[DFT-r2SCAN] SiC (space group P63mc, no. 186), As_Si at the Si core of the vacancy-type Frank partial dislocation, 4H polytype, b = 1/4[0001], ξ along ⟨11-20⟩, faulted (0001) plane, lowest-energy core among those searched, 12.3 Å line length per defect (remark: this method missed its lab check in Si): defect–dislocation binding energy for q = +1, positive for attraction = 1.03 eV
[DFT-r2SCAN] InP (space group F-43m, no. 216), Ni_In at the In core of the 90° Shockley partial dislocation, Burgers vector 1/6⟨112⟩, line along ⟨110⟩, glide plane (111), core structure: glide set, with the double-period reconstruction, one defect per 16.7 Å of line (remark: this method missed its lab check in Si; includes the potential of a charged line, which depends on the cell): E_b to the dislocation, attraction positive, E_F − E_VBM = 64% of E_g, q = +2 at the core and -1 in the bulk = 0.62 eV
[DFT-r2SCAN] GaAs (space group F-43m, no. 216), Mn substituting for Ga at the As core of the Lomer edge dislocation, Burgers vector 1/2⟨110⟩, line along ⟨110⟩, glide plane (001), core structure: 5/7 ring, one defect per 16.0 Å of line (remark: this method missed its lab check in Si; includes the potential of a charged line, which depends on the cell; the crystal between the cell's cores is strongly sheared): binding energy to the dislocation (positive = attractive) at a Fermi level 0.24 eV above the VBM = 1.03 eV, binding energy to the dislocation (positive = attractive) at a Fermi level 0.37 eV above the VBM = 1.03 eV
[RPBE on PBEsol geometries] Nb (space group Im-3m, no. 229), Nb monovacancy at a 1/2⟨111⟩ dislocation of screw character, b = 1/2⟨111⟩, ξ ∥ ⟨111⟩, defect repeated periodically every 8.5 Å along the line (remark: the same calculation in r2SCAN missed its lab check in other metals): E_b to the dislocation, positive if attractive = 0.51 eV
[RPBE on PBEsol geometries] Ag (space group Fm-3m, no. 225), Ag-site Mg impurity at the edge dislocation (b = 1/2⟨110⟩), Burgers vector b = 1/2⟨110⟩, ξ = ⟨112⟩, glide on (111), linear defect density of 1 per 9.9 Å (remark: the same calculation in r2SCAN missed its lab check): E_b to the dislocation, positive if attractive = 0.04 eV
[dielectric-dependent r2SCAN hybrid on r2SCAN geometries] GaSb (space group F-43m, no. 216), V_Ga at the Ga core of the 90° Shockley partial dislocation, Burgers vector 1/6⟨112⟩, line along ⟨110⟩, glide plane (111), core structure: glide set, with the double-period reconstruction, one defect per 17.3 Å of line (remark: the same calculation in r2SCAN missed its lab check in Si; includes the potential of a charged line, which depends on the cell; an electronic state is unsure): E_b to the dislocation (E_b > 0 attractive), E_F at midgap, q_core = +1, q_bulk = -3 = 0.99 eV
[HSE06 on r2SCAN geometries] Si (space group Fd-3m), interstitial Ag at the perfect screw dislocation, Burgers vector 1/2⟨110⟩, line along ⟨110⟩, core structure: glide set, reconstructed with a double period, one defect per 15.4 Å of line (remark: the same calculation in r2SCAN missed its lab check; the clean core has a lower form, which was corrected for): binding energy to the dislocation (positive = attractive) at a Fermi level 0.22 eV above the VBM = 1.44 eV, binding energy to the dislocation (positive = attractive) at a Fermi level 0.95 eV above the VBM = 1.45 eV
[HSE06 on r2SCAN geometries] GaP (space group F-43m, no. 216), Si_P at the P core of the 90° Shockley partial dislocation, Burgers vector 1/6⟨112⟩, line along ⟨110⟩, glide plane (111), core structure: glide set, with the double-period reconstruction, one defect per 15.4 Å of line (remark: the same calculation in r2SCAN missed its lab check in Si; includes the potential of a charged line, which depends on the cell): binding energy to the dislocation (positive = attractive) at a Fermi level 0.52 eV above the VBM = 1.26 eV, binding energy to the dislocation (positive = attractive) at a Fermi level 1.48 eV above the VBM = 1.26 eV